KTeO₂F (P2₁/c, no. 14) by r²SCAN => Eg (r2SCAN, no SOC) 4.15 eV
AlNaSeS (Cc, no. 9) by r²SCAN => Eg (r2SCAN, no SOC) 3.76 eV